Calculated properties

DFT (PBEsol) predicts that NiFe₂Ru (space group P4/mmm) has a density of 9.757 g/cm^3, a mean distance to the closest neighbouring atom of 2.443 Å, a lattice parameter along the a axis of 2.982 Å, a c lattice constant of 5.196 Å and a mean bond length between the Ni site and its 14 nearest neighbours of 2.611 Å.